formula  case  method  remark  shorter of the two Mo-C distances involved in the reaction at the transition state [Å]  reacting Mo-C distance at the transition state (longer of two) [Å]  reacting Mo-Mo distance at the TS [Å]
bare (110) face of molybdenum  reaction Mo(cht)(CO)3 → Mo(cht)(CO)2* + CO* (Mo(cht)(CO)3 = tricarbonyl(cycloheptatriene)molybdenum) at a full inhibitor layer of trimethoxy(propyl)silane (bound by Si(nPr)(OMe)3 → SiC5H13O2* + CH2O* + ½ H2; 2.0 per nm²), less one molecule per cell,, simulation cell cross-section 1.54 nm²  r2SCAN+rVV10  a spectator ligand has slipped on or left its metal; an unconfirmed saddle; the inhibitors move aside, over an unknown barrier  2.50  2.92  2.67